Relaxed structures from a DFT study of interstitial O near the interface of SiO2 on GaN(1-100)

They can include metastable forms and reference structures, such as a clean host or a free molecule. Learned potentials proposed many of the starting structures, and made any amorphous part.

A periodic cell (Ga80H4N80O71Si35, charge -1, net moment 1 μB), relaxed in r2SCAN:
270
Lattice="12.7344 0 0 0 10.3688 0 -0.7418 0.9081 25.2844" pbc="T T T"
N 10.892 4.697 0.418
Ga 10.912 2.722 0.588
N 4.577 4.843 0.617
Ga 10.937 7.927 0.637
Ga 1.398 8.04 0.614
N 10.859 9.881 0.623
N 1.476 10.029 0.585
Ga 1.409 2.793 0.671
N 7.713 4.609 0.692
N 1.4 4.746 0.656
Ga 7.748 8.013 0.673
Ga 4.601 2.886 0.794
Ga 4.555 8.064 0.795
N 4.63 10.019 0.807
Ga 7.742 2.697 0.94
N 7.707 9.983 0.882
Ga 12.528 0.233 1.484
Ga 9.34 5.36 1.549
Ga 12.487 5.419 1.47
N 12.52 2.183 1.559
Ga 2.971 5.478 1.59
N 9.346 7.308 1.608
N 12.55 7.371 1.575
Ga 9.357 0.206 1.709
Ga 2.995 0.284 1.683
N 2.989 2.234 1.667
N 9.414 2.15 1.716
Ga 6.173 5.428 1.651
N 2.929 7.42 1.663
N 6.168 7.371 1.66
Ga 6.157 0.267 1.822
N 6.119 2.205 1.82
N 12.512 4.781 3.34
Ga 12.519 2.82 3.406
N 2.978 4.808 3.424
N 9.353 4.769 3.412
Ga 9.356 7.967 3.449
Ga 12.535 8.004 3.413
N 12.535 9.968 3.356
Ga 9.381 2.818 3.516
Ga 2.974 2.854 3.494
N 6.159 4.799 3.484
Ga 2.95 8.024 3.493
Ga 6.168 7.999 3.501
N 9.36 9.925 3.507
N 2.975 9.981 3.484
Ga 6.157 2.852 3.599
N 6.157 9.947 3.59
Ga 1.358 5.426 4.334
Ga 10.953 5.415 4.341
Ga 1.359 0.248 4.357
Ga 4.55 0.249 4.442
Ga 7.778 0.228 4.437
Ga 10.971 0.221 4.367
N 1.365 2.203 4.366
N 4.545 2.202 4.445
N 7.782 2.185 4.436
N 10.971 2.177 4.4
Ga 4.554 5.441 4.396
Ga 7.774 5.419 4.387
N 1.362 7.377 4.392
N 4.554 7.385 4.399
N 7.767 7.363 4.395
N 10.961 7.364 4.368
Ga 1.371 2.835 6.209
Ga 10.95 2.829 6.229
N 1.371 4.789 6.185
N 4.569 4.794 6.233
N 7.769 4.784 6.227
N 10.945 4.783 6.193
Ga 1.378 8.016 6.228
Ga 4.566 8.017 6.239
Ga 7.759 8.009 6.23
Ga 10.959 8.006 6.212
N 1.376 9.972 6.196
N 10.956 9.961 6.207
Ga 4.563 2.843 6.264
Ga 7.775 2.832 6.263
N 4.559 9.967 6.254
N 7.765 9.961 6.256
N -0.206 2.19 7.149
N 2.96 2.197 7.135
Ga -0.209 5.426 7.143
Ga 2.958 5.428 7.134
N 9.36 7.368 7.117
Ga -0.2 10.603 7.141
Ga 2.96 10.613 7.138
Ga 6.16 10.609 7.148
Ga 9.367 10.609 7.138
N 6.172 2.196 7.158
N 9.365 2.195 7.175
Ga 6.173 5.427 7.151
Ga 9.366 5.417 7.15
N -0.194 7.377 7.172
N 2.974 7.379 7.152
N 6.16 7.378 7.155
Ga 9.352 8.017 8.932
Ga -0.214 2.844 8.974
Ga 2.972 2.841 8.959
Ga 6.178 2.845 8.988
Ga 9.352 2.841 9.016
N -0.214 4.796 8.992
N 2.959 4.793 8.974
N 6.181 4.797 8.998
N 9.366 4.787 9.001
Ga -0.174 8.008 9.022
Ga 2.994 8.023 8.989
Ga 6.157 8.018 8.995
N -0.201 9.961 8.977
N 2.973 9.971 8.963
N 6.156 9.968 8.97
N 9.351 9.974 8.968
N 1.38 2.181 9.85
N 4.577 2.189 9.862
N 10.945 2.208 9.936
Ga 1.37 5.44 9.929
Ga 4.561 5.442 9.877
Ga 7.783 5.412 9.939
N 7.775 7.366 9.869
N 10.92 7.361 9.87
Ga 1.392 10.595 9.895
Ga 4.561 10.598 9.887
Ga 7.744 10.628 9.864
Ga 10.946 10.63 9.872
N 7.753 2.216 9.955
Ga 10.946 5.404 9.974
N 1.453 7.389 9.974
N 4.565 7.393 9.961
Ga 1.383 2.825 11.645
Ga 10.818 8.083 11.628
Ga 4.568 2.859 11.657
N 1.342 4.79 11.746
N 4.556 4.815 11.692
Ga 7.777 8.037 11.659
N 1.43 9.963 11.72
N 4.549 9.965 11.707
N 7.719 9.982 11.668
N 10.907 9.991 11.691
Ga 10.962 2.809 11.79
Ga 7.729 2.857 11.809
N 7.809 4.8 11.814
N 10.931 4.761 11.834
Ga 4.589 8.027 11.824
Ga 1.595 8.063 11.831
O -0.19 7.568 12.234
N 2.979 2.231 12.528
N -0.146 2.036 12.626
Ga 6.153 5.39 12.647
N 6.248 7.344 12.617
Ga 9.306 10.61 12.591
N 6.108 2.159 12.727
N 9.339 2.163 12.658
Ga 2.958 5.403 12.677
N 9.352 7.439 12.701
Ga -0.202 10.414 12.672
Ga 2.988 10.628 12.701
Ga 6.137 10.561 12.657
Ga 9.386 5.445 12.841
Ga -0.204 5.153 12.914
N 3.092 7.375 13.1
N -0.208 6.891 13.544
H 9.359 2.44 13.641
Si 2.917 2.843 14.176
O 2.842 4.432 14.19
O 5.998 4.442 14.194
O -0.274 9.445 14.232
O 6.051 9.555 14.187
O 9.117 9.813 14.189
H 2.909 10.254 14.165
Si 0.069 2.543 14.286
Si 5.788 2.866 14.327
Si 6.327 7.982 14.26
Si 9.184 8.221 14.312
O -0.245 4.095 14.385
O 9.473 5.077 14.636
O 1.575 2.175 14.799
O 4.313 2.37 14.835
Si 12.05 7.992 14.774
Si 3.578 7.515 14.9
O 7.779 7.627 14.902
O 5.156 7.099 14.952
O 11.737 1.661 15.122
O 10.47 7.847 15.181
O 6.743 2.219 15.426
O 3.663 8.954 15.703
O 2.76 6.522 15.889
O 0.007 7.394 16.082
Si 9.436 4.688 16.193
O 10.388 3.415 16.49
Si 11.386 2.184 16.606
O 7.968 4.17 16.627
Si 7.299 2.731 16.848
O 8.229 1.47 17.179
O 0.031 2.666 17.289
O 9.83 5.796 17.314
Si 3.888 9.205 17.302
O 10.77 0.981 17.484
Si 2.757 6.479 17.528
Si 0.062 7.668 17.66
O 2.783 10.335 17.675
O 0.342 9.262 17.759
O 3.646 7.752 17.99
O 5.278 9.669 18.024
O 6.271 2.964 18.058
O 1.267 6.684 18.134
Si 9.335 1.03 18.227
O 3.413 5.14 18.157
O 11.473 7.372 18.515
Si 1.462 10.074 18.574
Si 10.134 6.497 18.733
Si 0.423 2.56 18.848
O 9.008 9.95 18.782
O 1.581 3.6 19.133
O 0.91 1.068 19.193
O 8.876 7.419 19.176
O 4.093 2.797 19.317
Si 3.087 4.057 19.327
O 9.367 2.175 19.377
Si 5.685 2.57 19.5
Si 5.632 9.862 19.624
O 1.873 9.071 19.74
O 11.898 2.953 19.758
Si 8.543 8.845 19.847
O 6.027 1.041 19.854
O 10.423 5.523 20.01
O 6.933 8.983 20.068
Si 10.58 2.342 20.442
O 4.341 9.564 20.578
O 6.296 3.444 20.727
O 3.192 4.66 20.813
O 10.938 0.849 20.913
O 3.305 7.224 20.879
Si 2.945 8.778 20.882
O 8.16 5.256 21.205
O 5.503 5.88 21.222
O 9.441 9.051 21.2
Si 9.755 4.995 21.39
O 10.071 3.408 21.538
Si 3.901 5.901 21.522
Si 6.657 4.783 21.554
O 12.079 8.944 21.783
Si 10.732 9.867 21.78
O 2.089 9.106 22.201
O 10.361 5.693 22.749
Si 0.593 9.259 22.809
O 3.492 5.813 23.095
O 0.328 10.851 23.11
O 6.625 4.666 23.175
O 10.533 10.42 23.279
O 2.643 0.906 23.82
O 8.221 11.045 23.797
O 8.266 6.561 23.912
O 5.441 11.09 23.866
Si 9.871 6.441 24.114
O 5.635 6.838 24.128
O 0.536 8.401 24.169
Si 9.756 1.029 24.267
Si 1.106 1.284 24.25
O 0.788 2.846 24.347
Si 6.884 5.844 24.251
O 10.417 7.915 24.346
O 10.105 2.593 24.352
Si 4.043 6.636 24.364
H 7.074 8.73 24.449
Si 6.876 1.175 24.53
Si 4.042 1.314 24.487
O 4.09 2.91 24.529
O 3.479 8.116 24.505
O 6.987 2.747 24.654
H 0.687 6.003 24.978

A periodic cell (Ga80H4N80O71Si35, charge +2, net moment 2 μB), relaxed in HSE06:
270
Lattice="12.7344 0 0 0 10.3688 0 -0.7418 0.9081 25.2844" pbc="T T T"
N 10.887 4.692 0.428
Ga 10.903 2.719 0.583
N 4.571 4.833 0.631
Ga 10.932 7.928 0.637
Ga 1.392 8.04 0.6
N 10.852 9.88 0.642
N 1.463 10.028 0.598
Ga 1.403 2.79 0.671
N 7.706 4.608 0.698
N 1.393 4.743 0.665
Ga 7.733 8.014 0.678
Ga 4.592 2.876 0.791
Ga 4.55 8.055 0.792
N 4.621 10.009 0.823
Ga 7.729 2.693 0.924
N 7.697 9.982 0.897
Ga 12.519 0.234 1.477
Ga 9.33 5.359 1.531
Ga 12.478 5.42 1.454
N 12.511 2.183 1.568
Ga 6.167 5.424 1.639
Ga 2.966 5.478 1.579
N 9.337 7.307 1.614
N 12.547 7.371 1.584
Ga 9.346 0.208 1.704
Ga 2.986 0.28 1.675
N 2.98 2.23 1.677
N 9.401 2.151 1.717
N 2.92 7.418 1.67
N 6.158 7.367 1.679
Ga 6.149 0.266 1.82
N 6.113 2.203 1.826
N 12.504 4.786 3.347
Ga 12.51 2.823 3.396
N 2.971 4.812 3.432
N 9.341 4.774 3.415
Ga 9.341 7.972 3.437
Ga 12.528 8.008 3.403
N 12.527 9.972 3.372
Ga 9.369 2.822 3.502
Ga 2.968 2.856 3.485
N 6.153 4.804 3.491
Ga 2.943 8.028 3.483
Ga 6.161 8.003 3.502
N 9.35 9.93 3.519
N 2.968 9.985 3.496
Ga 6.152 2.855 3.589
N 6.152 9.951 3.605
Ga 1.353 0.255 4.346
Ga 1.351 5.431 4.315
Ga 10.939 5.418 4.319
Ga 7.772 0.232 4.436
Ga 10.961 0.228 4.356
Ga 4.544 0.255 4.434
N 1.357 2.21 4.375
N 7.775 2.191 4.447
N 10.96 2.183 4.404
Ga 4.549 5.446 4.379
Ga 7.766 5.425 4.375
N 1.355 7.383 4.402
N 4.543 7.391 4.415
N 7.761 7.371 4.42
N 10.947 7.368 4.366
N 4.539 2.208 4.452
Ga 1.367 2.845 6.196
Ga 10.935 2.835 6.213
N 1.365 4.803 6.19
N 4.564 4.81 6.236
N 7.758 4.797 6.234
N 10.927 4.79 6.189
Ga 1.37 8.032 6.211
Ga 4.565 8.032 6.229
Ga 7.754 8.021 6.241
Ga 10.926 8.018 6.178
N 1.373 9.983 6.21
N 10.951 9.969 6.221
Ga 7.768 2.842 6.256
Ga 4.562 2.856 6.252
N 4.554 9.98 6.268
N 7.764 9.972 6.278
Ga -0.204 0.255 7.122
Ga 2.957 0.265 7.125
Ga 6.158 0.258 7.144
N 2.957 2.213 7.14
N 12.52 2.201 7.146
Ga 2.957 5.44 7.106
Ga 6.165 5.444 7.142
Ga 9.352 5.429 7.136
Ga 12.506 5.423 7.104
N 12.515 7.379 7.146
Ga 9.367 10.617 7.144
N 6.165 2.215 7.169
N 9.359 2.203 7.185
N 2.957 7.397 7.179
N 6.146 7.396 7.181
N 9.363 7.385 7.162
Ga 2.989 2.844 8.947
Ga 12.418 8.068 8.91
Ga -0.233 2.822 8.958
Ga 6.177 2.874 8.981
Ga 9.343 2.85 9.008
N -0.249 4.786 8.968
N 2.976 4.81 8.961
N 6.167 4.829 9.003
N 9.347 4.803 8.996
Ga 6.159 8.047 9.005
Ga 9.341 8.032 8.976
Ga 3.069 8.092 8.956
N -0.19 9.983 8.994
N 2.982 10.005 8.985
N 6.158 9.994 8.983
N 9.367 9.985 9.002
Ga 1.36 5.298 9.849
N 1.383 2.216 9.856
N 4.58 2.232 9.887
N 10.937 2.202 9.947
Ga 7.768 5.431 9.937
Ga 10.916 5.412 9.94
Ga 4.564 5.482 9.881
N 1.355 7.362 9.89
N 7.763 7.388 9.894
Ga 1.41 10.614 9.914
Ga 4.585 10.644 9.903
Ga 10.953 10.621 9.905
Ga 7.746 10.659 9.864
N 7.747 2.245 9.959
N 4.537 7.439 10.016
N 10.955 7.377 9.964
N 1.148 7.55 11.133
Ga 1.408 2.874 11.643
Ga 4.601 2.942 11.67
N 1.353 4.859 11.715
N 4.551 4.898 11.703
Ga 7.774 8.077 11.674
N 4.583 10.027 11.732
N 7.744 10.019 11.667
Ga 7.727 2.886 11.812
Ga 10.932 2.864 11.768
N 7.788 4.829 11.808
N 10.876 4.804 11.798
Ga 10.9 8.01 11.767
N 10.996 9.947 11.765
N 1.488 10.149 11.783
Ga 4.616 8.097 11.884
N -0.15 2.18 12.618
N 9.349 2.185 12.641
N 3.006 2.352 12.553
Ga -0.167 10.612 12.624
Ga 9.331 10.635 12.574
N 6.113 2.206 12.739
Ga 6.158 5.441 12.671
Ga 2.962 5.498 12.67
N 6.261 7.393 12.662
N 9.324 7.486 12.713
Ga 6.187 10.612 12.684
Ga 3.096 10.81 12.706
Ga -0.246 5.221 12.756
Ga 9.326 5.484 12.847
Ga 1.684 8.541 12.821
O 12.132 7.041 13.152
N 3.18 7.433 13.301
H 9.375 2.433 13.631
O 0.245 9.168 13.987
H 2.894 10.166 14.104
Si 2.926 2.974 14.203
O 2.825 4.55 14.177
O 5.995 4.477 14.191
O 6.084 9.597 14.196
O 9.134 9.894 14.183
Si 0.076 2.709 14.283
O -0.23 4.274 14.299
Si 6.404 8.039 14.312
Si 9.218 8.308 14.301
Si 5.794 2.908 14.354
O 9.401 5.185 14.632
Si 12.126 7.87 14.609
O 1.571 2.315 14.789
O 4.299 2.452 14.84
O 7.861 7.718 14.949
O 11.806 1.713 15.058
O 5.324 7.105 15.057
Si 3.752 7.47 15.053
O 10.61 8.046 15.067
O 6.709 2.222 15.448
O 0.112 7.171 15.83
O 3.742 8.931 15.767
O 2.952 6.427 15.964
Si 9.348 4.674 16.163
O 10.255 3.341 16.251
Si 11.303 2.183 16.538
O 7.887 4.174 16.614
Si 7.253 2.724 16.89
O 8.186 1.472 17.212
O 10.704 0.91 17.305
O -0.161 2.787 17.309
O 9.813 5.715 17.299
Si 3.934 9.181 17.381
Si 0.144 7.492 17.457
O 0.509 9.065 17.498
Si 2.86 6.393 17.6
O 2.827 10.313 17.704
O 1.301 6.515 18.009
O 6.237 2.936 18.105
O 3.652 7.727 18.053
O 5.333 9.629 18.055
Si 9.352 1.04 18.197
O 3.505 5.081 18.26
O 11.532 7.272 18.28
Si 1.443 9.963 18.47
Si 10.168 6.489 18.673
Si 0.399 2.495 18.802
O 0.71 0.925 18.939
O 9.011 10.017 18.851
O 1.693 3.382 18.974
O 8.964 7.482 19.08
O 9.551 2.255 19.243
Si 3.103 3.97 19.39
O 4.155 2.767 19.502
Si 5.742 2.522 19.583
O 1.82 9.024 19.7
Si 5.662 9.815 19.663
O 6.073 0.986 19.901
O 12.044 2.918 19.895
Si 8.571 8.844 19.85
O 10.446 5.583 19.994
O 6.96 8.922 20.081
Si 10.634 2.371 20.447
O 4.322 9.512 20.542
O 6.432 3.38 20.77
O 3.016 4.637 20.848
Si 2.912 8.746 20.848
O 3.274 7.191 20.897
O 10.857 0.868 20.951
O 8.148 5.326 21.169
O 5.416 5.739 21.212
O 9.453 9.015 21.211
Si 9.741 5.042 21.358
O 10.049 3.454 21.483
Si 3.822 5.841 21.532
Si 6.675 4.769 21.553
O 12.071 8.965 21.779
Si 10.715 9.869 21.796
O 2.07 9.124 22.159
O 10.328 5.707 22.743
Si 0.588 9.27 22.796
O 3.458 5.784 23.117
O 0.316 10.856 23.116
O 6.694 4.685 23.176
O 10.521 10.394 23.306
O 2.629 0.887 23.845
O 8.213 11.032 23.824
O 5.428 11.067 23.886
O 8.266 6.613 23.966
Si 9.87 6.447 24.114
O 5.619 6.819 24.132
O 0.551 8.414 24.16
Si 9.747 1.02 24.276
Si 1.096 1.28 24.253
Si 6.893 5.861 24.252
O 10.098 2.58 24.364
O 0.783 2.84 24.362
Si 4.029 6.617 24.364
O 10.453 7.898 24.375
H 7.026 8.73 24.449
Si 6.862 1.163 24.534
Si 4.032 1.298 24.493
O 4.079 2.89 24.541
O 3.466 8.092 24.524
O 6.958 2.734 24.652
H 0.683 5.99 24.985

A periodic cell (Ga80H4N80O71Si35, charge +1, net moment 1 μB), relaxed in HSE06:
270
Lattice="12.7344 0 0 0 10.3688 0 -0.7418 0.9081 25.2844" pbc="T T T"
N 10.875 4.696 0.43
Ga 10.891 2.721 0.588
N 4.558 4.836 0.632
Ga 10.918 7.93 0.643
Ga 1.381 8.043 0.605
N 10.84 9.883 0.641
N 1.452 10.033 0.599
Ga 1.39 2.793 0.677
N 7.693 4.611 0.702
N 1.381 4.745 0.668
Ga 7.715 8.017 0.683
Ga 4.579 2.879 0.797
Ga 4.535 8.058 0.796
N 4.609 10.012 0.823
Ga 7.716 2.695 0.931
N 7.683 9.985 0.899
Ga 12.507 0.236 1.484
Ga 9.317 5.362 1.539
Ga 12.468 5.422 1.464
N 12.499 2.186 1.569
Ga 6.151 5.427 1.648
Ga 2.953 5.48 1.588
N 9.32 7.31 1.609
N 12.535 7.374 1.582
Ga 9.332 0.21 1.708
Ga 2.975 0.283 1.682
N 2.968 2.233 1.679
N 9.388 2.154 1.717
N 2.908 7.421 1.671
N 6.139 7.37 1.684
Ga 6.134 0.268 1.827
N 6.099 2.206 1.829
N 12.491 4.787 3.347
Ga 12.498 2.824 3.403
N 2.958 4.813 3.433
N 9.324 4.775 3.413
Ga 9.32 7.973 3.437
Ga 12.515 8.008 3.408
N 12.515 9.973 3.369
Ga 9.354 2.822 3.507
Ga 2.955 2.857 3.493
N 6.132 4.805 3.493
Ga 2.929 8.029 3.491
Ga 6.135 8.003 3.515
N 9.334 9.931 3.515
N 2.955 9.986 3.494
Ga 6.135 2.856 3.597
N 6.133 9.953 3.605
Ga 1.338 5.432 4.325
Ga 10.924 5.419 4.323
N 10.926 7.368 4.349
Ga 7.755 0.232 4.44
Ga 10.947 0.227 4.359
Ga 1.341 0.254 4.354
Ga 4.527 0.254 4.447
N 1.345 2.21 4.374
N 7.76 2.191 4.443
N 10.947 2.182 4.398
Ga 4.53 5.448 4.396
Ga 7.748 5.426 4.381
N 1.343 7.383 4.399
N 4.519 7.394 4.434
N 7.738 7.37 4.411
N 4.524 2.209 4.457
Ga 1.356 2.842 6.204
Ga 10.925 2.831 6.216
N 1.355 4.798 6.188
N 4.541 4.81 6.245
N 7.737 4.794 6.229
N 10.912 4.785 6.182
Ga 1.352 8.028 6.22
Ga 7.724 8.019 6.239
Ga 10.903 8.014 6.168
N 1.362 9.982 6.206
N 10.937 9.968 6.209
Ga 7.753 2.84 6.259
Ga 4.543 2.855 6.264
Ga 4.523 8.029 6.268
N 4.534 9.978 6.272
N 7.745 9.97 6.27
N 2.942 2.21 7.149
N 12.509 2.198 7.14
Ga 2.934 5.447 7.132
Ga 9.336 5.427 7.133
Ga 12.494 5.421 7.106
N 9.33 7.38 7.129
N 12.485 7.372 7.1
Ga 2.94 10.623 7.148
Ga 6.141 10.622 7.15
Ga 9.353 10.612 7.139
Ga 12.518 10.617 7.126
N 6.151 2.212 7.166
N 9.346 2.197 7.173
Ga 6.148 5.442 7.15
N 2.917 7.401 7.225
N 6.121 7.394 7.183
Ga 12.416 8.028 8.89
Ga -0.23 2.827 8.959
Ga 9.339 2.838 9.003
Ga 2.97 2.856 8.961
Ga 6.168 2.868 8.984
N -0.245 4.783 8.964
N 2.947 4.825 8.983
N 6.155 4.823 9.003
N 9.335 4.785 8.98
Ga 6.127 8.042 9.016
Ga 9.317 8.024 8.951
N -0.194 9.97 8.972
N 2.97 9.992 8.993
N 6.147 9.99 8.979
N 9.357 9.982 8.983
Ga 2.955 8.06 9.063
N 1.374 2.206 9.856
N 4.571 2.228 9.881
N 10.936 2.19 9.931
Ga 1.332 5.388 9.883
Ga 7.766 5.427 9.93
Ga 10.909 5.407 9.917
Ga 4.552 5.48 9.889
N 1.218 7.4 9.937
N 7.742 7.38 9.876
N 10.889 7.355 9.869
Ga 1.4 10.602 9.919
Ga 4.57 10.633 9.907
Ga 7.742 10.649 9.856
Ga 10.959 10.604 9.886
N 7.742 2.237 9.951
N 4.517 7.433 10.027
N 0.684 7.635 11.192
Ga 1.427 2.874 11.638
Ga 4.615 2.928 11.668
N 1.374 4.86 11.729
N 4.576 4.884 11.706
Ga 11.116 7.961 11.681
Ga 7.843 8.061 11.659
N 11.039 9.927 11.73
N 4.61 10.021 11.733
N 7.77 10.005 11.651
Ga 10.956 2.844 11.755
Ga 7.753 2.879 11.807
N 7.821 4.824 11.8
N 10.909 4.783 11.779
N 1.54 10.127 11.783
Ga 4.643 8.093 11.886
N 3.022 2.343 12.545
Ga 9.379 10.601 12.532
N -0.127 2.151 12.613
N 9.372 2.159 12.62
N 6.305 7.387 12.642
Ga -0.125 10.572 12.606
N 6.138 2.2 12.734
Ga 6.191 5.437 12.659
Ga 2.992 5.482 12.68
N 9.43 7.489 12.664
Ga 1.628 8.401 12.676
Ga 6.217 10.601 12.672
Ga 3.112 10.781 12.729
Ga -0.223 5.186 12.776
Ga 9.38 5.5 12.824
O 12.117 6.931 13.275
N 3.208 7.43 13.274
H 9.398 2.395 13.612
O 0.259 9.113 13.948
Si 2.944 2.956 14.193
O 2.836 4.535 14.188
O 6.024 4.477 14.185
O 6.128 9.591 14.19
O 9.172 9.883 14.151
H 2.99 10.275 14.173
Si 0.099 2.666 14.276
Si 5.816 2.908 14.342
O -0.224 4.223 14.312
Si 6.447 8.032 14.286
Si 9.278 8.295 14.256
O 9.433 5.176 14.619
Si 12.144 7.849 14.637
O 1.595 2.289 14.79
O 4.324 2.456 14.837
O 7.912 7.699 14.898
O 5.348 7.12 15.039
Si 3.773 7.49 15.021
O 11.829 1.681 15.071
O 10.629 8.059 15.102
O 6.731 2.234 15.447
O 3.772 8.941 15.761
O 0.129 7.19 15.885
O 2.969 6.456 15.951
Si 9.385 4.681 16.149
O 10.285 3.343 16.262
Si 11.333 2.183 16.536
O 7.923 4.187 16.616
Si 7.28 2.74 16.88
O 8.21 1.484 17.207
O 10.734 0.929 17.337
O -0.127 2.787 17.304
O 9.851 5.721 17.295
Si 3.956 9.191 17.367
Si 0.162 7.516 17.493
O 0.504 9.096 17.541
Si 2.882 6.417 17.584
O 2.845 10.319 17.697
O 1.335 6.55 18.036
O 6.27 2.953 18.103
O 3.684 7.741 18.052
O 5.347 9.649 18.058
Si 9.366 1.05 18.2
O 3.525 5.098 18.241
O 11.556 7.279 18.328
Si 1.469 9.987 18.48
Si 10.185 6.492 18.675
Si 0.418 2.516 18.802
O 9.022 10.02 18.84
O 0.76 0.956 18.967
O 1.695 3.426 18.986
O 8.974 7.482 19.08
O 9.539 2.254 19.265
Si 3.121 3.994 19.372
O 4.165 2.78 19.472
Si 5.753 2.537 19.57
O 1.85 9.047 19.709
Si 5.675 9.83 19.662
Si 8.583 8.85 19.841
O 6.083 1.002 19.901
O 12.043 2.931 19.88
O 10.448 5.582 20
O 6.973 8.935 20.079
Si 10.643 2.377 20.447
O 4.344 9.528 20.557
O 6.422 3.395 20.77
O 3.05 4.652 20.835
O 3.29 7.21 20.909
Si 2.931 8.765 20.859
O 10.883 0.875 20.95
O 8.155 5.323 21.176
O 5.435 5.766 21.221
O 9.464 9.026 21.202
Si 9.749 5.043 21.363
O 10.066 3.457 21.492
Si 3.839 5.857 21.535
Si 6.68 4.777 21.558
O 12.076 8.969 21.783
Si 10.724 9.877 21.794
O 2.078 9.137 22.166
O 10.327 5.712 22.75
Si 0.594 9.277 22.799
O 3.459 5.786 23.116
O 0.311 10.861 23.118
O 6.693 4.685 23.18
O 10.511 10.405 23.301
O 2.619 0.898 23.846
O 8.201 11.035 23.825
O 5.416 11.074 23.886
O 8.258 6.615 23.965
Si 9.861 6.452 24.12
O 5.611 6.817 24.131
O 0.552 8.42 24.161
Si 9.736 1.023 24.278
Si 1.085 1.287 24.259
Si 6.885 5.862 24.258
O 10.084 2.584 24.365
O 0.771 2.846 24.364
Si 4.022 6.619 24.368
O 10.44 7.905 24.374
Si 6.85 1.166 24.539
Si 4.021 1.304 24.498
O 4.069 2.896 24.544
O 3.462 8.095 24.522
H 6.999 8.736 24.453
O 6.946 2.737 24.656
H 0.671 5.993 24.989
